Simulation summary

DFT-PBEsol run on rhombohedral Mg3Ga [R-3m, no. 166], (10-11) face, 10.4 Å thick film (remark: doubtful: the cells may differ in a second way, such as a distortion that only some of them made, so their differences needn't come from the stated change) finished: surface energy γ = 0.69 J m⁻²